r2SCAN gives Zr2MnNi2 [Immm] a shortest Ni–Ni distance of 2.41 Å, a distance between the nearest manganese and nickel atoms of 2.45 Å and a distance between the nearest zirconium and nickel atoms of 2.67 Å. r2SCAN gives Ac₂O₆PuRb₃ [C2/m] a distance between the nearest plutonium and oxygen atoms of 2.41 Å, a distance between the nearest actinium and oxygen atoms of 2.54 Å and a distance between the nearest rubidium and oxygen atoms of 2.95 Å. r2SCAN gives CsCuLaO₃ [C2/m] a distance between the nearest copper and oxygen atoms of 1.91 Å, a distance between the nearest lanthanum and oxygen atoms of 2.43 Å and a distance between the nearest cesium and oxygen atoms of 2.97 Å. r2SCAN predicts that C₃Ge₃Mn₄Ti₂ [C2/c] has a distance between the nearest manganese and carbon atoms of 2.04 Å, a distance between the nearest titanium and carbon atoms of 2.07 Å and a distance between the nearest manganese and germanium atoms of 2.61 Å. r²SCAN+rVV10 predicts that FrAcPo2 [R-3m] has a distance between the nearest actinium and polonium atoms of 3.43 Å and a distance between the nearest francium and polonium atoms of 3.96 Å. r2SCAN predicts that CaHfMg₃₀O₃₂ [P4/mmm] has a distance between the nearest magnesium and oxygen atoms of 2.02 Å, a distance between the nearest hafnium and oxygen atoms of 2.09 Å and a distance between the nearest calcium and oxygen atoms of 2.17 Å. r²SCAN+rVV10 gives C19H11Br2NO [P-1] a distance between the nearest carbon and hydrogen atoms of 1.08 Å, a distance between the nearest carbon and oxygen atoms of 1.22 Å, a shortest C–C distance of 1.38 Å, a distance between the nearest carbon and nitrogen atoms of 1.40 Å and a distance between the nearest carbon and bromine atoms of 1.90 Å. r²SCAN+U gives K₂MoNa₂O₁₂W₃ [Amm2] a distance between the nearest tungsten and oxygen atoms of 1.86 Å, a distance between the nearest molybdenum and oxygen atoms of 1.96 Å, a distance between the nearest sodium and oxygen atoms of 2.67 Å and a distance between the nearest potassium and oxygen atoms of 2.77 Å. r2SCAN gives Cu₃La₂NiSi₄ [P4̄m2] a distance between the nearest copper and silicon atoms of 2.38 Å, a distance between the nearest nickel and silicon atoms of 2.38 Å and a distance between the nearest lanthanum and silicon atoms of 3.17 Å. r2SCAN gives TiCrAs [Pnma] a distance between the nearest chromium and arsenic atoms of 2.47 Å and a distance between the nearest titanium and arsenic atoms of 2.62 Å. r2SCAN gives MgNi₁₀Sc [Pmmm] a shortest Ni–Ni distance of 2.34 Å, a distance between the nearest magnesium and nickel atoms of 2.70 Å and a distance between the nearest scandium and nickel atoms of 2.71 Å. r2SCAN predicts that AuHf₃Pt₂Zn₃ [P6̄2m] has a distance between the nearest gold and zinc atoms of 2.61 Å, a distance between the nearest platinum and zinc atoms of 2.66 Å and a distance between the nearest hafnium and platinum atoms of 2.79 Å. r2SCAN predicts that In₄RhY₅ [P4/mmm] has a distance between the nearest yttrium and rhodium atoms of 2.97 Å and a distance between the nearest yttrium and indium atoms of 3.27 Å. r²SCAN+U+rVV10 gives BrClCr [Cm] a distance between the nearest chromium and chlorine atoms of 2.41 Å and a distance between the nearest chromium and bromine atoms of 2.53 Å. r2SCAN predicts that Ti2Mn [I4/mmm] has a distance between the nearest titanium and manganese atoms of 2.56 Å. r²SCAN+U predicts that ZnAl2VO6 [C2/c] has a distance between the nearest vanadium and oxygen atoms of 1.74 Å, a distance between the nearest aluminum and oxygen atoms of 1.75 Å and a distance between the nearest zinc and oxygen atoms of 1.98 Å. r²SCAN+U+rVV10 predicts that Cl₆Co₂Hg [C2/c] has a distance between the nearest cobalt and chlorine atoms of 2.26 Å and a distance between the nearest mercury and chlorine atoms of 2.51 Å. r2SCAN gives Bi₃CrPd₁₂ [P4/mmm] a distance between the nearest chromium and palladium atoms of 2.77 Å, a shortest Pd–Pd distance of 2.77 Å and a distance between the nearest palladium and bismuth atoms of 2.82 Å. r2SCAN gives Co₂TaZr [P2₁/m] a distance between the nearest tantalum and cobalt atoms of 2.53 Å and a distance between the nearest zirconium and cobalt atoms of 2.66 Å. r2SCAN gives AcK₃Nb₂O₈ [P3̄m1] a distance between the nearest niobium and oxygen atoms of 1.79 Å, a distance between the nearest potassium and oxygen atoms of 2.46 Å and a distance between the nearest actinium and oxygen atoms of 2.47 Å. r2SCAN predicts that Ni₅Si₃ [Cmmm] has a distance between the nearest nickel and silicon atoms of 2.24 Å and a shortest Ni–Ni distance of 2.42 Å. r2SCAN predicts that Al₂Pd₉Te [P4/mmm] has a distance between the nearest palladium and aluminum atoms of 2.70 Å, a shortest Pd–Pd distance of 2.72 Å and a distance between the nearest palladium and tellurium atoms of 2.79 Å. r2SCAN predicts that Al₃Ni₂Th [P6/mmm] has a distance between the nearest nickel and aluminum atoms of 2.54 Å and a distance between the nearest thorium and nickel atoms of 3.06 Å. r2SCAN predicts that Cs2I4O11 [P21/c] has a distance between the nearest iodine and oxygen atoms of 1.80 Å and a distance between the nearest cesium and oxygen atoms of 3.17 Å.